First-principles data

[r2SCAN+rVV10] tetragonal BiAu2La2 in No. 127: N_5d(E_F) of La in states/(eV·La atom) = 0.60, N_4f(E_F) of La in states/(eV·La atom) = 0.084, N_5d(E_F) of Au in states/(eV·Au atom) = 0.033, N_6s(E_F) of Bi in states/(eV·Bi atom) = 0.041, N_6p(E_F) of Bi in states/(eV·Bi atom) = 0.20
[r2SCAN meta-GGA] TaRu3P2 in Pmc21: N_5d(E_F) of Ta in states/(eV·Ta atom) = 0.81, N_4d(E_F) of Ru in states/(eV·Ru atom) = 0.66, N_3p(E_F) of P in states/(eV·P atom) = 0.13
[r2SCAN meta-GGA] YZnGa in P-6m2: N_4d(E_F) of Y in states/(eV·Y atom) = 1.16, N_3d(E_F) of Zn in states/(eV·Zn atom) = 0.020, N_4s(E_F) of Ga in states/(eV·Ga atom) = 0.008, N_4p(E_F) of Ga in states/(eV·Ga atom) = 0.30
[r2SCAN meta-GGA] orthorhombic Al2Mg3Y2 in No. 65: N_4d(E_F) of Y in states/(eV·Y atom) = 0.84, N_3p(E_F) of Al in states/(eV·Al atom) = 0.24
[r2SCAN+rVV10] Y2ScSe4 in Imma: N_4d(E_F) of Y in states/(eV·Y atom) = 0.42, N_3d(E_F) of Sc in states/(eV·Sc atom) = 0.85, N_4p(E_F) of Se in states/(eV·Se atom) = 0.048
[r2SCAN meta-GGA] tetragonal Zn4Fe in No. 87: N_3d(E_F) of Fe in states/(eV·Fe atom) = 0.81, N_3d(E_F) of Zn in states/(eV·Zn atom) = 0.010
[r2SCAN+rVV10] Y3Sb2As in P-3m1: N_4d(E_F) of Y in states/(eV·Y atom) = 0.13, N_5s(E_F) of Sb in states/(eV·Sb atom) = 0.00, N_5p(E_F) of Sb in states/(eV·Sb atom) = 0.11, N_4s(E_F) of As in states/(eV·As atom) = 0.00, N_4p(E_F) of As in states/(eV·As atom) = 0.058
[r2SCAN meta-GGA] triclinic Au4Cu5 in No. 2: N_3d(E_F) of Cu in states/(eV·Cu atom) = 0.10, N_5d(E_F) of Au in states/(eV·Au atom) = 0.085